DFT results

orthorhombic SnNiCuAg (space group Ama2, #40) | HSE12s | near-Fermi-level density of states (DOS, window half-width ≈ 0.4 eV): 0.300 states/eV per atom
huntite-type Al₃EuB₄O₁₂, S-for-O substitution (SO) (site 2 of 3), 1 in 24 | r2SCAN | near-Fermi-level density of states (DOS, window half-width ≈ 0.4 eV): 0.173 states/eV per atom | degree of spin polarisation around EF: 44.26 % | total spin magnetic moment of the cell: 12.01 μB | maximum local spin moment: 6.132 μB
rhombohedral Pd₃IrAs₈ (space group R-3, #148), Sb-for-As substitution (SbAs) (next to 1 As and 3 Pd), 1 in 16 | PBEsol | near-Fermi-level density of states (DOS, window half-width ≈ 0.4 eV): 0.321 states/eV per atom
tetragonal Ni₃CoPd₄Ge₄ (space group I-42m, #121) | MS-PBEl | near-Fermi-level density of states (DOS, window half-width ≈ 0.4 eV): 0.280 states/eV per atom
tetragonal Zn₄SrSi₃ (space group P4/mmm, #123), neutral Zn self-interstitial (Znᵢ), 32-atom cell | r²SCAN+SOC | near-Fermi-level density of states (DOS, window half-width ≈ 0.4 eV): 0.195 states/eV per atom
Hf2CN (space group I41/amd), P substituting for N, 1 in 8 | r2SCAN | near-Fermi-level density of states (DOS, window half-width ≈ 0.4 eV): 0.214 states/eV per atom
rhombohedral Au₃Pt₄ (space group R-3m, #166) | LAK | near-Fermi-level density of states (DOS, window half-width ≈ 0.4 eV): 0.901 states/eV per atom
Pd12In3Sn (space group P4/mmm), neutral Pd vacancy (site 5 of 5), 32-atom cell | PBEsol | near-Fermi-level density of states (DOS, window half-width ≈ 0.4 eV): 0.689 states/eV per atom
rhombohedral CuTa₈N₉ (space group R3m, #160), far pair | vdW-DF-C09 | near-Fermi-level density of states (DOS, window half-width ≈ 0.4 eV): 0.272 states/eV per atom
Co5Si3 (space group P63/mcm), Al substituting for Co (8-fold site), 1 in 20 | PBEsol | near-Fermi-level density of states (DOS, window half-width ≈ 0.4 eV): 0.861 states/eV per atom | degree of spin polarisation around EF: -21.93 % | total spin magnetic moment of the cell: 6.052 μB | maximum local spin moment: 0.556 μB
cubic SnCr₄Se₈ (space group F-43m, #216), neutral Sn-on-Cr antisite (SnCr), 26-atom cell | r2SCAN | near-Fermi-level density of states (DOS, window half-width ≈ 0.4 eV): 0.149 states/eV per atom | degree of spin polarisation around EF: -6.32 % | total spin magnetic moment of the cell: 20.2 μB | maximum local spin moment: 3.041 μB
cubic Ga₂Sc₆N (space group Fm-3m, #225) | HSE12s | near-Fermi-level density of states (DOS, window half-width ≈ 0.4 eV): 0.773 states/eV per atom
tetragonal Hf₂Ge (space group I4/mcm, #140), Y-for-Hf substitution (YHf), 1 in 16 | SOGGA | near-Fermi-level density of states (DOS, window half-width ≈ 0.4 eV): 0.528 states/eV per atom
tetragonal SnAuCu (space group I4/mmm, #139), Pd-for-Cu substitution (PdCu), 1 in 10 | PBEsol | near-Fermi-level density of states (DOS, window half-width ≈ 0.4 eV): 0.312 states/eV per atom
AlB2-type yttrium disilicide, Li-for-Si substitution (LiSi), 6.25% Li | HLE17 | near-Fermi-level density of states (DOS, window half-width ≈ 0.4 eV): 0.467 states/eV per atom
YbCo2 (space group Fd-3m), Mn substituting for Co, 1 in 16 | PBEsol (remark: doubtful) | near-Fermi-level density of states (DOS, window half-width ≈ 0.4 eV): 2.713 states/eV per atom | total spin magnetic moment of the cell: 22.98 μB | maximum local spin moment: 2.717 μB
monoclinic W₃Ta₂S₅Se₅ (space group Cm, #8) | optB86b-vdW | near-Fermi-level density of states (DOS, window half-width ≈ 0.4 eV): 0.258 states/eV per atom
tetragonal SnPd₉Hf₂ (space group P4/mmm, #123), Au-for-Pd substitution (AuPd) (site 1 of 4), 1 in 18 | vdW-DF3-opt2 | near-Fermi-level density of states (DOS, window half-width ≈ 0.4 eV): 0.253 states/eV per atom
orthorhombic Hf₃MgN (space group Cmcm, #63), As-for-N substitution (AsN), 25% As | PBEsol | near-Fermi-level density of states (DOS, window half-width ≈ 0.4 eV): 0.579 states/eV per atom
cubic Ba₆Na₁₆N (space group Im-3m, #229), neutral H interstitial (Hᵢ), 46-atom cell | PBEsol | near-Fermi-level density of states (DOS, window half-width ≈ 0.4 eV): 0.756 states/eV per atom
L12 titanium trialuminide (space group Pm-3m, #221), Ir-for-Ti substitution (IrTi), 25% Ir | optB88-vdW | near-Fermi-level density of states (DOS, window half-width ≈ 0.4 eV): 0.438 states/eV per atom
Ti8CN3 (space group P-4m2), O substituting for N (site 1 of 2), 1 in 6 | LAK | near-Fermi-level density of states (DOS, window half-width ≈ 0.4 eV): 0.466 states/eV per atom
Ti4VN4 (space group I4/m), Mn substituting for V, 1 in 4 | r2SCAN | near-Fermi-level density of states (DOS, window half-width ≈ 0.4 eV): 0.395 states/eV per atom | degree of spin polarisation around EF: -8.60 % | total spin magnetic moment of the cell: 3.298 μB | maximum local spin moment: 2.453 μB
Hf4TaSe5Te5 (space group P3m1), Bi substituting for Hf (site 4 of 4), 1 in 12 | r²SCAN+D3(BJ) | near-Fermi-level density of states (DOS, window half-width ≈ 0.4 eV): 0.280 states/eV per atom